Calculated properties

GeHf6C6Sn (R3m) by optB88-vdW → E_f -0.25 eV atom⁻¹
PdNO2F6 (Cmmm) by rev-vdW-DF2 → E_f -0.93 eV atom⁻¹